DFT results

DFT (PBEsol) gives ScGaO3 in Pcca a volume of 11.5 Å³/atom.
r2SCAN+SOC predicts that CuAu2SrGe in Imm2 has a volume of 20.7 Å³/atom.
DFT (PBEsol) predicts that Ga2GeSe in I-42d has a volume of 23.6 Å³/atom.
LDA+SOC gives Th2P2Se in P-3m1 a volume of 24.5 Å³/atom.